Q: What does HISS give for the oxygen vacancy adjacent to a silicon dopant on a hafnium site in ordered Hf0.5Zr0.5O2 (space group Pc) (on the O site with 2 Hf + 1 Zr neighbours at a mean 2.11 Å, net spin 0 μB at charge 0 and 1 μB at charge -1, in a metastable form at charge 0) (remark: the host also self-traps holes; such values missed their lab check)?
A: The E_em^vert (h⁺ capture, initial q = -1) is 4.20 eV and the vertical optical ionization energy, hole to the valence band, initial charge state 0 is 6.48 eV.

Task: estimate the DD-r2SCAN result for a substitutional gallium dopant adjacent to a substitutional gold dopant in diamond cubic Si (net spin 1 μB at charge +1 and 2 μB at charge 0) (remark: the spin is unsure; such values missed their lab check).
Answer: photon energy of vertical emission on electron capture at charge +1, if radiative 0.89 eV, vertical optical ionization energy, electron to the conduction band, initial charge state 0 1.03 eV, E_em^vert (h⁺ capture, initial q = 0) 0.12 eV and vertical optical ionization energy, hole to the valence band, initial charge state +1 0.26 eV

Task: estimate the r2SCAN result for Ca on Ga's site next to a vacancy of Ga in beta-Ga2O3 (space group C2/m) (on the Ga site with 4 O neighbours at a mean 1.84 Å and the Ga site with 6 O neighbours at a mean 2.00 Å, net spin 2 μB at charge +2 and 1 μB at charge +1, in a metastable form at charge +2 and +1) (remark: one charge is never the lowest (negative U); the same atoms are lower as another defect; may be a broken-symmetry spin state; one charge would lose its carrier to a band; such energies were too low in their lab check).
Answer: photon energy of vertical emission on electron capture at charge +2, if radiative 3.00 eV

Task: estimate the DD-r2SCAN result for a cadmium dopant on an indium site in c-In2O3 (on the In site with 6 O neighbours at a mean 2.19 Å, net spin 1 μB at charge 0 and 0 μB at charge -1) (remark: the host also self-traps holes; such values missed their lab check).
Answer: E_em^vert (h⁺ capture, initial q = -1) 0.66 eV and vertical optical ionization energy, hole to the valence band, initial charge state 0 1.93 eV

Q: What does HISS give for a silicon dopant on an yttrium site in cubic Y2O3 (on the Y site with 6 O neighbours at a mean 2.28 Å, net spin 0 μB at charge -1 and 1 μB at charge -2, in a metastable form at charge -1) (remark: it has rearranged away from the named sites; the host also self-traps holes; such values missed their lab check)?
A: The E_em^vert (h⁺ capture, initial q = -2) is 4.33 eV.

Task: estimate the r2SCAN result for a nitrogen dopant on an oxygen site in anatase (TiO2) (net spin 1 μB at charge 0 and 0 μB at charge -1) (remark: one charge is never the lowest (negative U); such energies were too low in their lab check).
Answer: photon energy of vertical emission on electron capture at charge 0, if radiative 0.50 eV and vertical optical ionization energy, electron to the conduction band, initial charge state -1 2.46 eV

Task: estimate the DD-r2SCAN result for a hydrogen interstitial defect in cubic BAs (space group F-43m) (net spin 1 μB at charge 0 and 0 μB at charge -1, in a metastable form at charge 0) (remark: such values missed their lab check).
Answer: photon energy of vertical emission on electron capture at charge 0, if radiative 0.75 eV, vertical optical ionization energy, electron to the conduction band, initial charge state -1 1.43 eV, E_em^vert (h⁺ capture, initial q = -1) 0.45 eV and vertical optical ionization energy, hole to the valence band, initial charge state 0 1.13 eV

Task: estimate the DD-r2SCAN result for a lithium dopant on an aluminum site in wurtzite AlN (space group P63mc) (net spin 1 μB at charge -1 and 0 μB at charge -2) (remark: such values missed their lab check).
Answer: photon energy of vertical emission on electron capture at charge -1, if radiative 3.34 eV, vertical optical ionization energy, electron to the conduction band, initial charge state -2 5.16 eV, E_em^vert (h⁺ capture, initial q = -2) 1.49 eV and vertical optical ionization energy, hole to the valence band, initial charge state -1 3.31 eV

Task: estimate the HSE06 result for a zinc dopant on a gallium site adjacent to a beryllium dopant on a gallium site in alpha-GaN (net spin 1 μB at charge -1 and 0 μB at charge -2) (remark: the pair isn't bound at some charges; such energies were too low in their lab check).
Answer: photon energy of vertical emission on electron capture at charge -1, if radiative 1.40 eV, vertical optical ionization energy, electron to the conduction band, initial charge state -2 2.62 eV, E_em^vert (h⁺ capture, initial q = -2) 0.59 eV and vertical optical ionization energy, hole to the valence band, initial charge state -1 1.81 eV

Task: estimate the r2SCAN result for a tin dopant on a silicon site adjacent to a sulfur dopant on an oxygen site in α-quartz SiO2 (space group P3221) (net spin 0 μB at charge +2 and 1 μB at charge +1, in a metastable form at charge +2) (remark: it has rearranged away from the named sites; one charge is never the lowest (negative U); one charge would lose its carrier to a band; such energies were too low in their lab check).
Answer: photon energy of vertical emission on electron capture at charge +2, if radiative 3.79 eV and vertical optical ionization energy, hole to the valence band, initial charge state +2 2.81 eV

Task: estimate the r2SCAN result for a scandium dopant on a silicon site adjacent to a phosphorus dopant on a carbon site in 4H-SiC (on the quasi-cubic site of C and the quasi-cubic site of Si, net spin 1 μB at charge +1 and 0 μB at charge 0) (remark: such energies were too low in their lab check).
Answer: photon energy of vertical emission on electron capture at charge +1, if radiative 2.26 eV and vertical optical ionization energy, hole to the valence band, initial charge state +1 0.35 eV

Q: What does DD-r2SCAN give for a hydrogen interstitial defect in cubic Sc2O3 (net spin 1 μB at charge 0 and 0 μB at charge -1) (remark: one charge is never the lowest (negative U); such values missed their lab check)?
A: The photon energy of vertical emission on electron capture at charge 0, if radiative is 2.23 eV, the vertical optical ionization energy, electron to the conduction band, initial charge state -1 is 5.52 eV, the E_em^vert (h⁺ capture, initial q = -1) is 1.19 eV and the vertical optical ionization energy, hole to the valence band, initial charge state 0 is 4.48 eV.